Task: estimate the PW6B95-D3(BJ)//ωB97X-D3(BJ) result for the gas-phase addition of CH3OH to MoO2I2 to form MoO(CH3O)(OH)I2 (remark: not checked against measurements).
Answer: ΔH‡(298 K) relative to separated reactants on the singlet surface 65.0 kJ/mol

Task: estimate the CCSD(T)//PBE0-D3(BJ) result for the gas-phase reaction SbH2(OiPr) → SbH3 + Me2CO (remark: not checked against measurements).
Answer: enthalpy of activation, ΔH‡, at T = 298 K for one step 220.6 kJ/mol